{"formula": "PbGeO4", "sg": "P-42_1m", "xc": "PBEsol", "cell volume per atom [Å³ per atom]": 11.6}
{"formula": "In5Ga2P7", "sg": "R3m", "xc": "PET-OMAD-S (machine-learned potential)", "K_0 [GPa]": 68}
{"formula": "LaAuSi", "sg": "I-4m2", "xc": "HSE06", "D(E) averaged from about 0.2 eV below to about 0.2 eV above E_F [states/eV per atom]": 0.454}
{"formula": "cubic Laves phase NbCr2", "case": "+1.5% biaxial strain in the (001) plane", "xc": "HISS", "computed bandgap energy [eV]": 0.00}
{"formula": "1T-HfS2", "sg": "P-3m1", "xc": "PET-MAD-S 1.6+D3(BJ) (machine-learned potential)", "directionally averaged lattice thermal conductivity κ_L at 300 K [W/mK]": 12.12, "lattice thermal conductivity κ_⊥ (normal to c) at 300 K [W/mK]": 17.22, "lattice thermal conductivity parallel to c (300 K) [W/mK]": 1.928, "lattice thermal conductivity (κ_xx + κ_yy + κ_zz)/3 at 300 K with one isotope per element [W/mK]": 12.23}
{"formula": "Al4P2AsSb", "sg": "Pmm2", "xc": "mTASK", "m_e* [mₑ]": 0.27}
{"formula": "W3Zn2CdIn6", "sg": "Fmmm", "xc": "HSE12", "D(E) averaged from about 0.4 eV below to about 0.4 eV above E_F [states/eV per atom]": 0.079}
{"formula": "ZnCN2", "sg": "R-3m", "xc": "r²SCAN", "directionally averaged lattice thermal conductivity κ_L at 300 K [W/mK]": 5.151, "lattice thermal conductivity κ_⊥ (normal to c) at 300 K [W/mK]": 4.237, "lattice thermal conductivity parallel to c (300 K) [W/mK]": 6.979, "lattice thermal conductivity (κ_xx + κ_yy + κ_zz)/3 at 300 K with one isotope per element [W/mK]": 5.185}
{"formula": "NbPd2", "sg": "I4/mmm", "xc": "PET-OMat-S (machine-learned potential)", "remark": "without LO-TO splitting", "highest phonon wavenumber at q = 0 (without LO–TO splitting) [1/cm]": 199}
{"formula": "MgCd2PbSSe3", "sg": "Pm", "xc": "PBEsol", "computed smallest direct gap [eV]": 1.336}
{"formula": "LiSiNO", "sg": "Pmmn", "xc": "MACE-MPA-0+D3(BJ) (machine-learned potential)", "K_0 [GPa]": 176}
{"formula": "RbSiH2", "sg": "C2", "xc": "r2SCAN+D4", "cell volume per atom [Å³ per atom]": 23.8}
{"formula": "Cd8S6SeTe", "sg": "R3m", "case": "-1% uniaxial strain along [0001]", "xc": "PBEsol", "remark": "without LO-TO splitting", "highest phonon wavenumber at q = 0 (without LO–TO splitting) [1/cm]": 293}
{"formula": "In2Sb2S3Se3", "sg": "R3m", "xc": "PET-OMat-S+D3(BJ) (machine-learned potential)", "cell volume per atom [Å³ per atom]": 24.3}
{"formula": "NaAlS2", "sg": "C2/c", "xc": "MN12-SX", "computed bandgap energy [eV]": 4.39}
{"formula": "InAl3As2Sb2", "sg": "R3m", "case": "-1.5% biaxial strain in the (0001) plane", "xc": "HSE06", "remark": "without LO-TO splitting", "highest phonon wavenumber at q = 0 (without LO–TO splitting) [1/cm]": 374}
{"formula": "HfTi2InB", "sg": "P4/mmm", "xc": "LDA", "D(E) averaged from about 0.2 eV below to about 0.2 eV above E_F [states/eV per atom]": 0.709}
{"formula": "LaY2NC2", "sg": "P-3m1", "xc": "r²SCAN", "lowest zone-center optical phonon frequency (negative if imaginary) [1/cm]": 102.4}
{"formula": "TiZrSb", "sg": "I4/mmm", "xc": "HSEsol", "D(E) averaged from about 0.4 eV below to about 0.4 eV above E_F [states/eV per atom]": 0.607}
{"formula": "thortveitite-type indium pyrosilicate", "case": "+2% uniaxial strain along [001], other dimensions held", "xc": "r²SCAN", "lowest zone-center optical phonon frequency (negative if imaginary) [1/cm]": 109.2}
{"formula": "MgRh2NiC", "sg": "P4/mmm", "xc": "LAK", "computed bandgap energy [eV]": 0.00}
{"formula": "In2PAs", "sg": "P-4m2", "xc": "PET-OMAD-S (machine-learned potential)", "K_0 [GPa]": 58}
{"formula": "cubic zinc(II) sulfide", "case": "-0.5% biaxial strain in the (111) plane", "xc": "MS-PBEl", "remark": "doubtful: the pseudopotential, basis or grid may have caused an error", "E_strain [meV atom⁻¹]": 0.578, "average in-plane stress (tensile positive) [GPa]": -0.840}
{"formula": "TiVGe", "sg": "P-62m", "xc": "SevenNet-0 (machine-learned potential)", "K_0 [GPa]": 145}
{"formula": "BAl3PSb3", "sg": "R3m", "xc": "PET-MAD-S 1.6 (machine-learned potential)", "elastic modulus C44 [GPa]": 30.18, "ν_H": 0.355, "calculated Vickers hardness (empirical relation) [GPa]": 2.856, "aggregate compressional wave velocity V_P [km s⁻¹]": 4.554, "transverse wave speed c_T in a polycrystalline solid [km s⁻¹]": 2.161, "Θ_D (elastic) [K]": 247.5}
{"formula": "Ba2Ca2As2O", "sg": "I4/mmm", "xc": "r²SCAN", "cell volume per atom [Å³ per atom]": 27.0}
{"formula": "InSb3STe5", "sg": "Cm", "xc": "optB88-vdW", "remark": "doubtful: the gap is so narrow that the bands may be inverted", "hole eff. mass (directional harmonic avg.) [mₑ]": 0.259}
{"formula": "Mo2W5", "sg": "R-3m", "xc": "r²SCAN", "cell volume per atom [Å³ per atom]": 15.8}
{"formula": "2H-carborundum", "case": "+4.5% shear strain between [1-100] and [11-20]", "xc": "r2SCAN+D4", "E_strain [meV atom⁻¹]": 13.93, "stress in shear [GPa]": 9.654}
{"formula": "Ta3Sn", "sg": "P4/mmm", "xc": "AM05", "ΔH_f [eV atom⁻¹]": -0.03}
{"formula": "V3Cu5", "sg": "Amm2", "xc": "r2SCAN+D3(BJ)", "remark": "doubtful: it includes the strain energy of another functional's geometry", "ΔH_f [eV atom⁻¹]": 0.15}
{"formula": "Y2Cl2IBr3", "sg": "P1", "xc": "rVV10", "G_VRH [GPa]": 5.45, "VRH Young's modulus [GPa]": 14.16, "largest normal-mode wavenumber at the simulation cell's Brillouin-zone center [1/cm]": 251.9, "ΔE_mix vs. C2/m YClBr2 and C2/m YClI2 [meV atom⁻¹]": 2.705, "ν_H": 0.298}